DFT results

| crystal | system | functional | remark | result |
|---|---|---|---|---|
| SiO2 (amorphous, dried, strained and exposed Si, free OH: 1.4/nm²) | C atom (bonded to H, O and 2 C) of intact adsorbed AlMe2(OiPr), 0.69 nm⁻² coverage | PBEsol ΔSCF on r2SCAN+rVV10 geometries | its lab check passed, but had no case like this; one small patch, and a learned potential made the glass; the surface is metastable, as it has a lower form; at best metastable, as a reacted form is lower | carbon 1s ionisation energy referred to the adsorbate-free surface's vacuum level after calibration against a single measured line 292.73 eV |
| gas-phase reaction RuCp(SiH3)(CO)2 → Ru(SiH3)(CO)2 + Cp | - | a collision-limit estimate on ωB97M(2)//PBE0-D3(BJ) | not checked against measurements; far from the other functionals | common logarithm of an upper bound on the high-pressure-limit rate constant in s⁻¹ at 200 °C -34.6; common logarithm of an upper bound on the high-pressure-limit rate constant in s⁻¹ at 300 °C -24.8; common logarithm of an upper bound on the high-pressure-limit rate constant in s⁻¹ at 400 °C -18.0 |
| amorphous Si3N4 film surface with NH2 and NH site densities of 4.3 and 4.3 nm⁻², respectively | Si3H8 adsorbed, in-plane cell area 1.16 nm² | ωB97M-V//r2SCAN+rVV10 | not checked against measurements; one patch of a glass that a learned potential made; the slab has a lower form | molecular adsorption energy, E(surface + molecule) − E(surface) − E(molecule) -0.70 eV |
| F on O's site in amorphous In-Zn oxide (In:Zn = 1:1) | at an O site originally bonded to Zn at 1.96 Å, In at 2.09 Å, In at 2.14 Å, Zn at 2.22 Å, Fermi level at the conduction band minimum, against ½F2 and ½O2 | HSE06 (relaxed in HSE06) | a learned potential made the glass; not checked against measurements; one site in one model; includes a lasting rearrangement of the glass | energy required to form the defect in charge state -1 0.92 eV |
| amorphous oxide with a metal composition of In:Ga:Zn = 1:3:6 | Ga atom (bonded to 4 O; 2.76 Å from the defect) at an O vacancy holding one H (charge -1; as H on metal; the missing O was bonded to 2 Ga and 1 Zn; nearest metals Ga at 1.8 Å, Zn at 2.0 Å, Ga at 2.4 Å, Zn at 2.5 Å and Zn at 3.1 Å) | HSE06 on r2SCAN geometries | such values missed their lab check; a learned potential made the glass; it may ionize in a larger cell; metals trap two of the electrons, and in HSE06 such forms are almost never as stable as charge +1 | ⁷¹Ga quadrupolar coupling constant C_Q -16.2 MHz |
| a-HfO2 (6.7 OH/nm²) | reaction O-H* + HfCl4 → O-HfCl3* + HCl at a full inhibitor layer of HCOOH (bound by HCOOH + OH* → CHO2* + H2O; 6.7 per nm²), less one molecule per cell,, in-plane cell area 1.19 nm² | rev-vdW-DF2//r2SCAN+rVV10 | not checked against measurements; one patch of a glass that a learned potential made; other bonds change too | reaction energy from the separated reactants to the separated products 0.18 eV |
| conversion of SiF3(OSi(OSiH3)3) and H2O into SiF3(OH) and Si(OH)(OSiH3)3 in water | un-ionized molecules at 1 M in pure water, without explicit solvation | PBE0-D3(BJ)/SMD//B3LYP-D4 | checked against only a few measurements | Gibbs free energy of reaction at 25 °C -3.5 kJ/mol |
| Cl-substituted H:Si(100)-(2×1) (5.1 Cl/nm² replacing H, originally one H per dimer atom) | recoil ejection of SiCl from the surface, single trajectory, recoil energy 9.554 eV, whole SiCl group kicked along the outward surface normal, 3 Si–Si bonds to the surface, group's Si atom 1.93 Å below the topmost atom, 1.18 nm² cell, 0 K | r2SCAN molecular dynamics | - | atomic-sphere magnetic moment of the SiCl group at t = 9.71 fs 0.00 μ_B; atomic-sphere magnetic moment of the SiCl group at t = 20.17 fs 0.00 μ_B; atomic-sphere magnetic moment of the SiCl group at t = 33.78 fs 0.00 μ_B; atomic-sphere magnetic moment of the SiCl group at t = 49.14 fs 0.00 μ_B; atomic-sphere magnetic moment of the SiCl group at t = 68.94 fs 0.02 μ_B; atomic-sphere magnetic moment of the SiCl group at t = 93.14 fs 0.00 μ_B |